Computed values

Q: What does HSE give for I substituting for Se in CdSe (Fm-3m) (1 in 16)?
A: The substitution energy E_sub is 0.27 eV.

Q: What does PET-OMat-S (machine-learned potential) give for Mn at the Cr position (site 2 of 2) in rhombohedral LaCr4Se8 (R-3m) (1 in 8)?
A: The substitution energy E_sub is -0.02 eV.